Compound	System	Theory	Remark	Result
surface step Al(CH3)3(ads) → Al(CH3)2(ads) + CH3(ads) on Al/Ir-terminated IrAl(110) with a preadsorbed CH2CHCH2 coverage of 2.9 nm⁻²	supercell area of 1.02 nm²	rev-vdW-DF2	this method puts whole depositions too far uphill; a bond is so stretched that an adsorbate may be little more than its pieces; an adsorbed state may be short-lived; it may split as it lands	energy change of the surface reaction, each species adsorbed on its own -0.57 eV
loss of one F atom from adsorbed SiClF3 to the surface, forming SiClF2* and F*, on Si-terminated Mo5Si3(110)	-	RPBE//rev-vdW-DF2	not checked against measurements	energy change of the surface reaction, each species adsorbed on its own -0.09 eV
decomposition of chemisorbed or physisorbed RuCl2(CO) to surface-bound RuCl(CO) and Cl on Al/Ru-terminated RuAl(110)	-	RPBE//rev-vdW-DF2	this method puts whole depositions too far uphill	energy change of the surface reaction, each species adsorbed on its own -0.28 eV
bond scission of adsorbed CH3N(CH2)CH2 that gives CH3N(CH)CH2* and H* on platinum (111)	-	r²SCAN+rVV10//rev-vdW-DF2	not checked against measurements	energy change of the surface reaction, each species adsorbed on its own -0.10 eV
loss of one CH3CH(CH2)CH3 ligand from Al(CH3CH(CH2)CH3)3Cl* to form Al(CH3CH(CH2)CH3)2Cl* + CH3CH(CH2)CH3* on the Al-terminated NiAl(100) facet	-	optB88-vdW//rev-vdW-DF2	this method puts whole depositions too far uphill	energy change of the surface reaction, each species adsorbed on its own -1.05 eV
stepped silicon (001)-(2×1) surface, rebonded SB edge structure, all other surface sites capped by H	reaction Br* + H* → HBr(g) (recombinative desorption) at two neighbouring rebonded atoms at a step's foot (Ge-Br and Ge-H), 4.73 nm² supercell	HSE06-D3(BJ)//r²SCAN+rVV10	not checked against measurements; a state with two lone dangling bonds may have a lower, spin-polarized form	ΔE_rxn (separated products) 2.62 eV
a-Si4O5N2	reaction Si-N + HCl → Si-Cl + H-N of one molecule with one Si-N bond, for a single 1.84 Å bond selected for a low-lying final state, target Si attached to 3 O and 1 N, leaving N 3-fold coordinated by Si at 110° and 142° to the bond	rev-vdW-DF2 on r²SCAN+rVV10 geometries	the same calculation in r2SCAN+rVV10 missed its lab check on reaction energies; a learned potential made the glass	overall reaction energy from the free gas molecule and guest-free glass to the product (negative if downhill) -1.21 eV
α-cristobalite SiO2(101) surface with a single-silanol density of 4.9 nm⁻²	reaction O-SiH2(NHtBu)* + OH → O-SiH(NHtBu)(OH)* + H (ligand's substitution by a radical; following O-H* + SiH2(NHtBu)2 → O-SiH2(NHtBu)* + tBuNH2; the grafted Si is bonded to one O of the surface), 1.63 nm² supercell	ωB97M-V//r²SCAN+rVV10	not checked against measurements	energy of reaction from isolated reactants to isolated products, at the best site identified -1.93 eV
the reaction H2O* + F* → HF* + OH* on Ru(0001) precovered with 11.8 F per nm²	1.02 nm² cell	optB88-vdW//rev-vdW-DF2	not checked against measurements; an adsorbed state may be short-lived	energy change of the surface reaction, each species adsorbed on its own 0.48 eV
the reaction W(C6H6)2* → W(cyclo[CCHCHCHCHCH])(C6H6)* + H* on W(110)	-	optB88-vdW//rev-vdW-DF2	this method puts whole depositions too far uphill; an adsorbate's ring lies on the surface, and has nearly left its metal	energy change of the surface reaction, each species adsorbed on its own -4.54 eV
bond scission of adsorbed CH3CHOH that gives CH3CHO* and H* on nickel (111)	-	r²SCAN+rVV10//rev-vdW-DF2	not checked against measurements	energy change of the surface reaction, each species adsorbed on its own -0.62 eV
β phase of the c(4×4) reconstruction of clean AlAs(001)	reaction Si2H6(g) → SiH3* + SiH3* (dissociative adsorption) at the two atoms of one dimer (bare As and bare As), middle dimer of its block, 1.28 nm² cell	RPBE//r²SCAN+rVV10	not checked against measurements; other bonds change too	reaction energy ΔE_r with respect to the isolated reactants 1.32 eV